Relaxed structures from a DFT study of these cases:
- MoO2Cl2 adsorbed on a full inhibitor layer of 1,3-diisopropylimidazol-2-ylidene (bound by IiPr → C9H15N2* + ½ H2; 1.7 per nm²) on bare TiN(100)
- the reaction MoO2Cl2 → MoO2Cl* + Cl* at a full inhibitor layer of 1,3-diisopropylimidazol-2-ylidene (bound by IiPr → C9H15N2* + ½ H2; 1.7 per nm²) on bare TiN(100)
- MoO2Cl2 adsorbed on a full inhibitor layer of 1,3-diisopropylimidazol-2-ylidene (bound by IiPr → C9H15N2* + ½ H2; 1.7 per nm²), less one molecule per cell, on bare TiN(100)
- the reaction MoO2Cl2 → MoO2Cl* + Cl* at a full inhibitor layer of 1,3-diisopropylimidazol-2-ylidene (bound by IiPr → C9H15N2* + ½ H2; 1.7 per nm²), less one molecule per cell, on bare TiN(100)

They can include metastable forms and reference structures, such as a clean host or a free molecule. Learned potentials proposed many of the starting structures, and made any amorphous part.

A slab (C27Cl2H45MoN86O2Ti80), relaxed in r2SCAN+rVV10 with the first 80 atoms held:
243
Lattice="13.3585 0 0 0 13.3585 0 0 0 25" pbc="T T F"
N 0 0 6
N 6.679 0 6
Ti 4.676 0.668 6
Ti 11.355 0.668 6
N 2.672 1.336 6
N 9.351 1.336 6
Ti 0.668 2.004 6
Ti 7.347 2.004 6
N 5.343 2.672 6
N 12.023 2.672 6
Ti 3.34 3.34 6
Ti 10.019 3.34 6
N 1.336 4.008 6
N 8.015 4.008 6
Ti 6.011 4.676 6
Ti 12.691 4.676 6
N 4.008 5.343 6
N 10.687 5.343 6
Ti 2.004 6.011 6
Ti 8.683 6.011 6
N 0 6.679 6
N 6.679 6.679 6
Ti 4.676 7.347 6
Ti 11.355 7.347 6
N 2.672 8.015 6
N 9.351 8.015 6
Ti 0.668 8.683 6
Ti 7.347 8.683 6
N 5.343 9.351 6
N 12.023 9.351 6
Ti 3.34 10.019 6
Ti 10.019 10.019 6
N 1.336 10.687 6
N 8.015 10.687 6
Ti 6.011 11.355 6
Ti 12.691 11.355 6
N 4.008 12.023 6
N 10.687 12.023 6
Ti 2.004 12.691 6
Ti 8.683 12.691 6
Ti 0 0 8.112
Ti 6.679 0 8.112
N 4.676 0.668 8.112
N 11.355 0.668 8.112
Ti 2.672 1.336 8.112
Ti 9.351 1.336 8.112
N 0.668 2.004 8.112
N 7.347 2.004 8.112
Ti 5.343 2.672 8.112
Ti 12.023 2.672 8.112
N 3.34 3.34 8.112
N 10.019 3.34 8.112
Ti 1.336 4.008 8.112
Ti 8.015 4.008 8.112
N 6.011 4.676 8.112
N 12.691 4.676 8.112
Ti 4.008 5.343 8.112
Ti 10.687 5.343 8.112
N 2.004 6.011 8.112
N 8.683 6.011 8.112
Ti 0 6.679 8.112
Ti 6.679 6.679 8.112
N 4.676 7.347 8.112
N 11.355 7.347 8.112
Ti 2.672 8.015 8.112
Ti 9.351 8.015 8.112
N 0.668 8.683 8.112
N 7.347 8.683 8.112
Ti 5.343 9.351 8.112
Ti 12.023 9.351 8.112
N 3.34 10.019 8.112
N 10.019 10.019 8.112
Ti 1.336 10.687 8.112
Ti 8.015 10.687 8.112
N 6.011 11.355 8.112
N 12.691 11.355 8.112
Ti 4.008 12.023 8.112
Ti 10.687 12.023 8.112
N 2.004 12.691 8.112
N 8.683 12.691 8.112
N 0.001 -0.001 10.24
Ti 4.651 0.65 10.22
Ti 11.361 0.665 10.25
N 9.355 1.333 10.245
Ti 0.662 2.024 10.244
Ti 7.358 2.025 10.196
Ti 10.037 3.351 10.234
N 1.331 4.011 10.239
Ti 6.007 4.687 10.218
Ti 12.65 4.664 10.216
N 10.686 5.347 10.243
Ti 2.007 5.992 10.222
Ti 8.698 5.968 10.231
N 0 6.68 10.24
N 6.691 6.682 10.24
Ti 11.355 7.349 10.239
Ti 4.681 7.362 10.227
N 2.663 8.027 10.242
N 9.346 8.01 10.24
Ti 0.637 8.704 10.235
Ti 7.323 8.693 10.24
N 5.344 9.347 10.249
Ti 3.38 10.044 10.23
Ti 10.064 10.024 10.225
N 1.336 10.696 10.243
N 8.014 10.68 10.234
Ti 5.978 11.335 10.224
Ti 12.649 11.351 10.244
Ti 2.019 12.699 10.23
Ti 8.706 12.666 10.23
N 6.683 13.353 10.23
N 2.664 1.338 10.27
N 5.342 2.67 10.254
N 12.02 2.663 10.256
Ti 3.345 3.341 10.284
N 8.017 4.003 10.267
N 4.011 5.356 10.259
N 12.025 9.348 10.256
N 4.008 12.027 10.251
N 10.683 12.025 10.252
Ti 6.691 0.001 12.218
Ti 9.357 1.333 12.237
Ti 13.329 6.695 12.236
Ti 2.647 8.021 12.223
Ti 9.374 8.003 12.218
Ti 1.353 10.699 12.227
Ti 7.997 10.667 12.237
Ti 13.322 0.002 12.265
N 4.689 0.667 12.295
N 0.641 1.996 12.327
N 7.339 1.962 12.265
Ti 5.385 2.678 12.287
N 10.015 3.327 12.336
N 3.358 3.356 12.291
Ti 1.307 4.043 12.317
N 6.027 4.684 12.289
N 12.7 4.683 12.293
N 1.982 6.055 12.323
Ti 6.711 6.681 12.254
N 3.322 10.036 12.35
N 10.014 9.988 12.292
N 6.034 11.355 12.318
N 8.667 12.687 12.348
N 11.335 0.66 12.37
Ti 2.655 1.26 12.431
Ti 12.039 2.692 12.436
Ti 8.01 3.974 12.421
Ti 10.663 5.314 12.43
Ti 4.045 5.444 12.423
N 8.682 6.002 12.37
N 4.676 7.371 12.367
N 11.347 7.352 12.359
N 0.671 8.694 12.381
N 7.365 8.681 12.364
Ti 5.309 9.354 12.422
Ti 12.056 9.389 12.449
N 12.69 11.37 12.35
Ti 10.626 11.98 12.441
N 2.016 12.681 12.374
Ti 4.065 12.023 12.48
H 12.471 0.083 14.268
O 2.789 1.656 14.295
Mo 3.097 3.489 14.302
O 4.002 5.115 14.287
H 7.174 7.354 14.426
H 13.153 5.526 14.524
H 9.01 9.688 14.538
H 8.021 11.195 14.484
H 6.612 13.049 14.48
H 0.903 13.132 14.464
C 10.968 5.239 14.643
H 1.976 9.865 14.613
H 5.259 0.854 14.709
C 11.943 2.939 14.7
C 5.216 9.65 14.681
C 10.174 11.55 14.673
C 4.618 12.14 14.719
Cl 7.727 3.431 14.763
H 12.145 7.008 14.762
H 4.663 7.144 14.791
C 12.088 9.849 14.751
H 9.127 0.049 14.868
H 6.622 5.704 14.945
H 9.752 6.987 14.881
H 0.471 7.878 14.856
C 8.916 10.71 14.912
C 12.262 5.952 15.006
C 5.646 13.235 14.991
C 13.311 13.341 14.965
N 11.115 3.882 15.23
C 6.71 6.756 15.223
H 2.989 0.056 15.302
H 0.881 1.86 15.336
H 8.915 5.484 15.303
H 2.772 8.441 15.278
N 11.281 10.794 15.331
N 5.183 10.873 15.275
H 10.793 0.181 15.411
C 9.864 6.005 15.353
H 2.589 11.698 15.397
C 9.93 12.878 15.389
C 2.005 9.197 15.475
C 5.366 7.329 15.598
C 3.375 12.434 15.559
H 13.081 12.473 15.579
C 0.679 8.508 15.715
N 5.45 8.787 15.712
C 0.1 1.255 15.785
N 12.263 2.13 15.76
N 12.917 9.462 15.78
H 8.676 10.633 15.984
H 5.932 13.311 16.05
H 12.448 5.875 16.084
H 7.406 6.819 16.063
H 2.329 9.775 16.343
H 10.106 6.212 16.409
H 9.568 12.761 16.423
Cl 2.334 3.836 16.53
C 10.865 3.62 16.559
C 5.467 10.767 16.623
H 3.595 12.446 16.637
H 4.623 5.642 16.661
C 11.582 10.95 16.667
H 1.355 6.766 16.783
C 11.588 2.526 16.892
C 4.824 6.692 16.865
C 5.629 9.455 16.898
C 12.619 10.129 16.945
C 0.767 7.664 16.983
H 1.458 0.367 17.148
C 0.521 0.922 17.203
H 10.202 4.219 17.154
H 3.889 7.157 17.182
H 13.143 7.356 17.337
H 5.497 11.616 17.281
H 11.055 11.637 17.302
H 13.145 0.283 17.702
H 5.541 6.748 17.688
H 0.699 1.819 17.794
H 11.677 2.014 17.832
H 1.266 8.217 17.783
H 5.833 8.951 17.826
H 13.163 9.972 17.859

A slab (C27H45N86Ti80), relaxed in r2SCAN+rVV10 with the first 80 atoms held:
238
Lattice="13.3585 0 0 0 13.3585 0 0 0 25" pbc="T T F"
N 0 0 6
N 6.679 0 6
Ti 4.676 0.668 6
Ti 11.355 0.668 6
N 2.672 1.336 6
N 9.351 1.336 6
Ti 0.668 2.004 6
Ti 7.347 2.004 6
N 5.343 2.672 6
N 12.023 2.672 6
Ti 3.34 3.34 6
Ti 10.019 3.34 6
N 1.336 4.008 6
N 8.015 4.008 6
Ti 6.011 4.676 6
Ti 12.691 4.676 6
N 4.008 5.343 6
N 10.687 5.343 6
Ti 2.004 6.011 6
Ti 8.683 6.011 6
N 0 6.679 6
N 6.679 6.679 6
Ti 4.676 7.347 6
Ti 11.355 7.347 6
N 2.672 8.015 6
N 9.351 8.015 6
Ti 0.668 8.683 6
Ti 7.347 8.683 6
N 5.343 9.351 6
N 12.023 9.351 6
Ti 3.34 10.019 6
Ti 10.019 10.019 6
N 1.336 10.687 6
N 8.015 10.687 6
Ti 6.011 11.355 6
Ti 12.691 11.355 6
N 4.008 12.023 6
N 10.687 12.023 6
Ti 2.004 12.691 6
Ti 8.683 12.691 6
Ti 0 0 8.112
Ti 6.679 0 8.112
N 4.676 0.668 8.112
N 11.355 0.668 8.112
Ti 2.672 1.336 8.112
Ti 9.351 1.336 8.112
N 0.668 2.004 8.112
N 7.347 2.004 8.112
Ti 5.343 2.672 8.112
Ti 12.023 2.672 8.112
N 3.34 3.34 8.112
N 10.019 3.34 8.112
Ti 1.336 4.008 8.112
Ti 8.015 4.008 8.112
N 6.011 4.676 8.112
N 12.691 4.676 8.112
Ti 4.008 5.343 8.112
Ti 10.687 5.343 8.112
N 2.004 6.011 8.112
N 8.683 6.011 8.112
Ti 0 6.679 8.112
Ti 6.679 6.679 8.112
N 4.676 7.347 8.112
N 11.355 7.347 8.112
Ti 2.672 8.015 8.112
Ti 9.351 8.015 8.112
N 0.668 8.683 8.112
N 7.347 8.683 8.112
Ti 5.343 9.351 8.112
Ti 12.023 9.351 8.112
N 3.34 10.019 8.112
N 10.019 10.019 8.112
Ti 1.336 10.687 8.112
Ti 8.015 10.687 8.112
N 6.011 11.355 8.112
N 12.691 11.355 8.112
Ti 4.008 12.023 8.112
Ti 10.687 12.023 8.112
N 2.004 12.691 8.112
N 8.683 12.691 8.112
N 0.002 -0.001 10.244
Ti 4.673 0.639 10.22
N 2.666 1.335 10.239
N 9.354 1.334 10.245
Ti 0.637 2.012 10.234
Ti 7.348 2.007 10.226
N 5.343 2.668 10.237
Ti 3.341 3.334 10.217
Ti 10.054 3.345 10.228
N 1.329 4.011 10.244
N 8.021 4.003 10.228
Ti 6.013 4.687 10.223
Ti 12.657 4.664 10.237
N 4.006 5.349 10.235
N 10.687 5.346 10.243
Ti 2.001 6.016 10.22
Ti 8.707 5.993 10.221
N -0.001 6.68 10.242
N 6.685 6.681 10.232
Ti 4.679 7.37 10.229
Ti 11.361 7.35 10.238
N 2.664 8.027 10.238
N 9.349 8.016 10.237
Ti 0.641 8.706 10.229
Ti 7.32 8.69 10.244
N 5.344 9.35 10.247
Ti 3.375 10.034 10.241
Ti 10.061 10.023 10.223
N 1.335 10.695 10.246
N 8.015 10.68 10.234
Ti 5.982 11.341 10.228
Ti 12.653 11.358 10.25
Ti 2.018 12.688 10.237
Ti 8.703 12.67 10.229
N 6.687 13.351 10.231
Ti 11.361 0.669 10.256
N 12.022 2.668 10.256
N 12.026 9.352 10.251
N 4.007 12.023 10.251
N 10.683 12.027 10.251
Ti 6.69 0.015 12.229
Ti 2.674 1.335 12.221
Ti 9.36 1.33 12.23
Ti 5.342 2.678 12.22
Ti 1.348 4.02 12.23
Ti 8.002 3.994 12.229
Ti 4.005 5.34 12.22
Ti 6.687 6.682 12.229
Ti 13.345 6.679 12.228
Ti 2.658 8.012 12.224
Ti 9.37 8.003 12.216
Ti 1.348 10.705 12.228
Ti 8.004 10.666 12.23
Ti 13.336 0.009 12.256
N 4.676 0.684 12.344
N 10.01 3.319 12.306
N 8.673 6.013 12.34
N 10.011 9.995 12.296
N 6.035 11.349 12.311
N 11.342 0.665 12.393
N 0.68 2.012 12.375
N 7.347 2.003 12.393
Ti 12.047 2.718 12.424
N 3.342 3.341 12.393
N 6.007 4.677 12.391
N 12.701 4.703 12.354
Ti 10.663 5.318 12.406
N 2.003 6.017 12.405
N 4.667 7.339 12.369
N 11.352 7.343 12.378
N 0.673 8.692 12.361
N 7.362 8.673 12.383
Ti 5.313 9.343 12.407
Ti 12.036 9.383 12.419
N 3.316 10.027 12.363
N 12.698 11.38 12.365
Ti 4.057 12.022 12.429
Ti 10.642 11.997 12.432
N 2.009 12.698 12.384
N 8.668 12.689 12.354
H 12.606 0.54 14.441
H 8.197 4.656 14.459
H 7.155 7.411 14.537
H 8.131 11.161 14.524
H 6.705 12.619 14.468
C 10.338 4.994 14.646
H 4.69 7.019 14.615
H 0.133 7.748 14.616
H 1.968 9.506 14.636
H 9.182 9.712 14.614
H 5.587 0.643 14.68
H 9.161 3.166 14.69
C 12.128 3.192 14.715
C 5.085 9.567 14.68
C 12.058 9.829 14.7
C 10.266 11.613 14.685
C 4.59 12.08 14.68
H 0.845 13.127 14.733
H 1.294 2.1 14.837
H 9.46 6.937 14.783
H 9.137 0.038 14.933
H 3.113 0.25 14.934
C 9.064 4.216 14.969
H 6.708 5.739 15.005
C 9.043 10.734 14.969
C 5.794 12.971 14.975
H 2.512 7.877 15.062
C 0.055 0.389 15.164
H 11.173 6.949 15.165
H 10.83 0.291 15.332
N 11.422 4.213 15.286
C 10.253 6.375 15.284
C 6.686 6.786 15.307
N 4.876 10.757 15.307
N 11.406 10.875 15.296
C 1.881 8.714 15.381
H 2.535 12.003 15.401
C 3.401 12.67 15.417
C 10.012 12.935 15.402
C 5.252 7.217 15.53
C 0.448 8.235 15.542
C 0.619 1.725 15.614
N 12.911 2.733 15.746
N 5.168 8.668 15.711
N 12.88 9.357 15.688
H 8.815 4.25 16.044
H 8.821 10.681 16.049
H 6.058 12.992 16.045
H 12.988 13.195 16.003
H 7.29 6.893 16.213
H 2.287 9.094 16.323
H 4.563 5.398 16.41
H 9.973 6.368 16.353
H 0.853 6.332 16.45
H 9.745 12.817 16.467
H 3.62 12.914 16.47
C 11.726 4.346 16.622
C 11.815 11.03 16.604
C 4.614 6.454 16.681
C 0.325 7.255 16.699
C 4.889 10.601 16.681
H 2.162 0.846 16.797
C 12.758 10.088 16.849
C 1.38 1.586 16.92
C 12.673 3.43 16.912
H 3.602 6.804 16.89
H 12.643 7.002 16.896
C 5.067 9.286 16.936
H 1.846 2.524 17.226
H 11.248 5.067 17.258
H 11.41 11.787 17.25
H 4.762 11.422 17.362
H 5.206 6.527 17.596
H 0.768 7.66 17.612
H 0.723 1.236 17.72
H 13.343 9.892 17.73
H 13.194 3.245 17.831
H 5.106 8.753 17.869

A slab (C18Cl2H30MoN84O2Ti80), relaxed in r2SCAN+rVV10 with the first 80 atoms held:
217
Lattice="13.3585 0 0 0 13.3585 0 0 0 25" pbc="T T F"
N 0 0 6
N 6.679 0 6
Ti 4.676 0.668 6
Ti 11.355 0.668 6
N 2.672 1.336 6
N 9.351 1.336 6
Ti 0.668 2.004 6
Ti 7.347 2.004 6
N 5.343 2.672 6
N 12.023 2.672 6
Ti 3.34 3.34 6
Ti 10.019 3.34 6
N 1.336 4.008 6
N 8.015 4.008 6
Ti 6.011 4.676 6
Ti 12.691 4.676 6
N 4.008 5.343 6
N 10.687 5.343 6
Ti 2.004 6.011 6
Ti 8.683 6.011 6
N 0 6.679 6
N 6.679 6.679 6
Ti 4.676 7.347 6
Ti 11.355 7.347 6
N 2.672 8.015 6
N 9.351 8.015 6
Ti 0.668 8.683 6
Ti 7.347 8.683 6
N 5.343 9.351 6
N 12.023 9.351 6
Ti 3.34 10.019 6
Ti 10.019 10.019 6
N 1.336 10.687 6
N 8.015 10.687 6
Ti 6.011 11.355 6
Ti 12.691 11.355 6
N 4.008 12.023 6
N 10.687 12.023 6
Ti 2.004 12.691 6
Ti 8.683 12.691 6
Ti 0 0 8.112
Ti 6.679 0 8.112
N 4.676 0.668 8.112
N 11.355 0.668 8.112
Ti 2.672 1.336 8.112
Ti 9.351 1.336 8.112
N 0.668 2.004 8.112
N 7.347 2.004 8.112
Ti 5.343 2.672 8.112
Ti 12.023 2.672 8.112
N 3.34 3.34 8.112
N 10.019 3.34 8.112
Ti 1.336 4.008 8.112
Ti 8.015 4.008 8.112
N 6.011 4.676 8.112
N 12.691 4.676 8.112
Ti 4.008 5.343 8.112
Ti 10.687 5.343 8.112
N 2.004 6.011 8.112
N 8.683 6.011 8.112
Ti 0 6.679 8.112
Ti 6.679 6.679 8.112
N 4.676 7.347 8.112
N 11.355 7.347 8.112
Ti 2.672 8.015 8.112
Ti 9.351 8.015 8.112
N 0.668 8.683 8.112
N 7.347 8.683 8.112
Ti 5.343 9.351 8.112
Ti 12.023 9.351 8.112
N 3.34 10.019 8.112
N 10.019 10.019 8.112
Ti 1.336 10.687 8.112
Ti 8.015 10.687 8.112
N 6.011 11.355 8.112
N 12.691 11.355 8.112
Ti 4.008 12.023 8.112
Ti 10.687 12.023 8.112
N 2.004 12.691 8.112
N 8.683 12.691 8.112
Ti 4.647 0.639 10.224
Ti 11.378 0.659 10.23
N 9.356 1.329 10.243
Ti 7.346 2.002 10.222
N 5.335 2.665 10.24
Ti 3.309 3.316 10.21
Ti 10.029 3.33 10.213
N 8.015 4.005 10.234
Ti 6.006 4.68 10.218
Ti 12.705 4.652 10.226
N 4.005 5.344 10.235
N 10.693 5.347 10.238
Ti 2.001 6.003 10.21
Ti 8.679 6.009 10.217
N 0.001 6.679 10.232
N 6.68 6.682 10.22
Ti 4.689 7.379 10.223
Ti 11.368 7.369 10.228
N 2.668 8.026 10.242
N 9.348 8.019 10.236
Ti 0.642 8.7 10.231
Ti 7.324 8.697 10.231
N 5.345 9.354 10.235
N 12.026 9.36 10.246
Ti 3.378 10.046 10.237
Ti 10.054 10.024 10.223
N 8.015 10.687 10.241
Ti 5.982 11.342 10.235
Ti 12.661 11.367 10.241
N 10.684 12.025 10.247
Ti 2.007 12.713 10.234
Ti 8.71 12.675 10.229
N 6.678 13.353 10.247
N 2.673 1.333 10.257
Ti 0.666 1.998 10.338
N 12.022 2.668 10.271
N 1.334 4.005 10.268
N 1.336 10.696 10.252
N 4.002 12.023 10.254
N 0 13.352 10.256
Ti 6.68 0.006 12.233
Ti 9.334 1.331 12.232
Ti 5.359 2.68 12.221
Ti 8.009 4.009 12.222
Ti 4.018 5.354 12.215
Ti 10.677 5.36 12.224
Ti 0 6.69 12.219
Ti 6.683 6.669 12.212
Ti 2.673 8.021 12.223
Ti 9.347 8.005 12.219
Ti 1.333 10.686 12.236
Ti 8.015 10.682 12.241
N 4.699 0.665 12.345
N 11.329 0.662 12.34
N 0.644 2.015 12.311
N 3.367 3.359 12.307
N 9.993 3.35 12.33
N 12.681 4.705 12.336
N 2.013 6.047 12.322
N 10.005 9.998 12.298
N 12.694 11.366 12.337
N 2.016 12.665 12.316
N 7.346 2.006 12.394
Ti 11.979 2.715 12.409
Ti 1.354 4.044 12.419
N 6.009 4.676 12.381
N 8.681 6.008 12.39
N 4.671 7.333 12.36
N 11.346 7.34 12.385
N 0.676 8.687 12.362
N 7.365 8.674 12.365
Ti 5.355 9.333 12.388
Ti 12.002 9.335 12.408
N 3.323 10.011 12.356
N 6.026 11.363 12.351
Ti 10.658 12.002 12.437
N 8.672 12.694 12.361
Ti 2.709 1.343 12.5
Ti 4.038 11.973 12.486
Ti 13.323 13.334 12.549
Mo 0.825 1.912 14.32
H 6.583 7.314 14.304
O 0.082 0.165 14.414
O 2.616 1.418 14.42
H 13.245 7.514 14.497
C 5.29 9.454 14.615
C 12.042 9.719 14.635
H 9.149 9.887 14.625
H 8.266 11.448 14.659
C 4.144 11.748 14.747
C 10.432 11.661 14.669
H 9.58 0.251 14.921
Cl 11.899 2.83 14.894
Cl 1.551 4.24 14.898
H 2.089 8.632 14.866
H 4.549 0.498 14.99
H 4.41 6.314 15.031
H 2.15 10.896 14.953
C 9.149 10.904 15.027
H 2.188 12.662 14.958
H 6.013 12.838 14.983
N 11.549 10.849 15.219
H 11.314 0.205 15.263
N 4.761 10.499 15.296
C 2.717 11.775 15.289
C 4.966 12.906 15.312
H 5.745 5.194 15.362
C 6.314 7.278 15.363
C 10.383 13.011 15.366
H 2.09 6.953 15.472
C 0.155 7.873 15.496
C 5.315 6.162 15.624
C 1.669 7.95 15.612
N 5.707 8.588 15.588
N 12.887 9.196 15.572
H 8.107 6.197 15.834
H 8.28 7.957 15.959
C 7.608 7.117 16.145
H 9.013 10.824 16.117
H 13.276 5.927 16.381
H 11.806 6.915 16.403
H 2.675 11.767 16.39
H 4.985 12.918 16.413
H 10.129 12.932 16.436
C 12.891 6.937 16.521
C 12.105 11.033 16.466
H 1.979 8.315 16.594
H 5.028 6.138 16.679
C 12.947 9.995 16.691
C 4.843 10.282 16.659
C 5.434 9.081 16.845
H 11.88 11.885 17.08
H 7.424 7.05 17.219
H 4.485 10.993 17.38
H 13.122 7.261 17.538
H 0.219 9.772 17.534
H 5.683 8.551 17.747

A slab (C18Cl2H30MoN84O2Ti80), relaxed in r2SCAN+rVV10 with the first 80 atoms held:
217
Lattice="13.3585 0 0 0 13.3585 0 0 0 25" pbc="T T F"
N 0 0 6
N 6.679 0 6
Ti 4.676 0.668 6
Ti 11.355 0.668 6
N 2.672 1.336 6
N 9.351 1.336 6
Ti 0.668 2.004 6
Ti 7.347 2.004 6
N 5.343 2.672 6
N 12.023 2.672 6
Ti 3.34 3.34 6
Ti 10.019 3.34 6
N 1.336 4.008 6
N 8.015 4.008 6
Ti 6.011 4.676 6
Ti 12.691 4.676 6
N 4.008 5.343 6
N 10.687 5.343 6
Ti 2.004 6.011 6
Ti 8.683 6.011 6
N 0 6.679 6
N 6.679 6.679 6
Ti 4.676 7.347 6
Ti 11.355 7.347 6
N 2.672 8.015 6
N 9.351 8.015 6
Ti 0.668 8.683 6
Ti 7.347 8.683 6
N 5.343 9.351 6
N 12.023 9.351 6
Ti 3.34 10.019 6
Ti 10.019 10.019 6
N 1.336 10.687 6
N 8.015 10.687 6
Ti 6.011 11.355 6
Ti 12.691 11.355 6
N 4.008 12.023 6
N 10.687 12.023 6
Ti 2.004 12.691 6
Ti 8.683 12.691 6
Ti 0 0 8.112
Ti 6.679 0 8.112
N 4.676 0.668 8.112
N 11.355 0.668 8.112
Ti 2.672 1.336 8.112
Ti 9.351 1.336 8.112
N 0.668 2.004 8.112
N 7.347 2.004 8.112
Ti 5.343 2.672 8.112
Ti 12.023 2.672 8.112
N 3.34 3.34 8.112
N 10.019 3.34 8.112
Ti 1.336 4.008 8.112
Ti 8.015 4.008 8.112
N 6.011 4.676 8.112
N 12.691 4.676 8.112
Ti 4.008 5.343 8.112
Ti 10.687 5.343 8.112
N 2.004 6.011 8.112
N 8.683 6.011 8.112
Ti 0 6.679 8.112
Ti 6.679 6.679 8.112
N 4.676 7.347 8.112
N 11.355 7.347 8.112
Ti 2.672 8.015 8.112
Ti 9.351 8.015 8.112
N 0.668 8.683 8.112
N 7.347 8.683 8.112
Ti 5.343 9.351 8.112
Ti 12.023 9.351 8.112
N 3.34 10.019 8.112
N 10.019 10.019 8.112
Ti 1.336 10.687 8.112
Ti 8.015 10.687 8.112
N 6.011 11.355 8.112
N 12.691 11.355 8.112
Ti 4.008 12.023 8.112
Ti 10.687 12.023 8.112
N 2.004 12.691 8.112
N 8.683 12.691 8.112
Ti 4.651 0.637 10.222
Ti 11.367 0.634 10.222
N 9.354 1.333 10.239
Ti 7.348 2.001 10.217
N 5.34 2.665 10.239
N 12.019 2.669 10.237
Ti 3.317 3.318 10.214
Ti 10.02 3.36 10.219
N 8.011 4.008 10.233
Ti 6.008 4.683 10.215
Ti 12.685 4.686 10.224
N 4.005 5.344 10.236
Ti 2.001 5.996 10.22
Ti 8.702 6.003 10.212
N 0.001 6.685 10.236
N 6.684 6.681 10.221
Ti 11.357 7.345 10.229
Ti 4.681 7.379 10.222
N 2.664 8.025 10.243
N 9.349 8.022 10.239
Ti 0.638 8.697 10.232
Ti 7.324 8.695 10.231
N 5.345 9.352 10.235
Ti 3.378 10.044 10.237
Ti 10.063 10.031 10.227
N 8.017 10.683 10.241
Ti 5.983 11.337 10.234
Ti 12.669 11.378 10.243
N 10.684 12.02 10.244
Ti 2.01 12.71 10.24
Ti 8.706 12.671 10.224
N 6.678 13.351 10.246
N 2.672 1.334 10.271
Ti 0.673 1.997 10.299
N 1.329 4.006 10.265
N 10.687 5.35 10.26
N 12.027 9.356 10.252
N 1.337 10.695 10.253
N 4.003 12.02 10.256
N 0.001 13.357 10.259
Ti 6.679 0.004 12.232
Ti 9.322 1.322 12.226
Ti 5.369 2.683 12.221
Ti 11.916 2.722 12.21
Ti 8.025 4.006 12.229
Ti 4.015 5.357 12.217
Ti 6.678 6.668 12.208
Ti 13.349 6.686 12.229
Ti 2.665 8.019 12.228
Ti 9.351 8.005 12.223
Ti 1.331 10.691 12.236
Ti 8.02 10.682 12.24
N 4.726 0.654 12.331
N 11.329 0.679 12.344
N 0.582 2.032 12.343
N 9.986 3.331 12.349
N 3.373 3.367 12.313
N 12.676 4.685 12.308
N 2.006 6.035 12.344
N 8.664 6.018 12.34
N 10.009 10.001 12.305
N 6.033 11.357 12.348
N 12.699 11.377 12.338
N 2.022 12.664 12.319
N 7.345 2.002 12.39
Ti 1.348 4.027 12.385
N 6.01 4.678 12.372
Ti 10.668 5.372 12.437
N 4.67 7.332 12.358
N 11.352 7.358 12.355
N 0.672 8.688 12.361
N 7.367 8.673 12.361
Ti 5.357 9.322 12.388
Ti 12.008 9.345 12.418
N 3.325 10.008 12.358
Ti 10.673 12.013 12.428
N 8.675 12.692 12.358
Ti 2.732 1.342 12.484
Ti 4.048 11.96 12.493
Ti 13.344 0.009 12.553
Mo 1.131 1.839 14.306
H 6.661 7.281 14.309
O 0.096 0.268 14.438
O 2.854 1.361 14.495
H 13.151 7.464 14.645
C 5.319 9.413 14.611
C 12.072 9.759 14.649
H 2.048 8.644 14.677
H 9.215 9.917 14.663
H 8.308 11.464 14.668
C 10.471 11.71 14.664
Cl 10.676 5.305 14.819
C 4.201 11.718 14.754
H 9.573 0.277 14.915
Cl 1.225 4.164 14.934
H 4.718 0.454 14.966
H 4.464 6.27 14.986
H 2.23 10.862 15.049
C 9.2 10.941 15.044
H 2.234 12.622 14.96
H 6.121 12.71 14.958
H 11.322 0.286 15.221
N 11.603 10.915 15.207
H 5.8 5.152 15.338
N 4.797 10.457 15.297
C 2.786 11.766 15.326
C 5.083 12.845 15.296
C 10.405 13.069 15.349
H 2.114 6.991 15.354
C 6.36 7.237 15.36
C 1.711 7.996 15.494
C 5.359 6.117 15.595
C 0.191 7.927 15.554
N 5.739 8.544 15.58
N 12.936 9.262 15.582
H 8.17 6.183 15.853
H 8.296 7.932 16.033
H 9.071 10.881 16.136
C 7.633 7.076 16.175
H 2.13 8.405 16.418
C 12.197 11.139 16.429
H 2.766 11.821 16.427
H 5.115 12.868 16.396
H 10.177 12.994 16.424
H 0.063 6.083 16.649
H 5.055 6.089 16.644
C 13.068 7.11 16.744
C 13.035 10.102 16.667
C 4.884 10.239 16.659
H 11.98 7.088 16.776
C 5.474 9.036 16.838
H 11.994 12.013 17.02
H 7.416 6.977 17.241
H 4.534 10.95 17.384
H 0.326 9.902 17.502
H 0.092 7.524 17.68
H 5.73 8.504 17.738
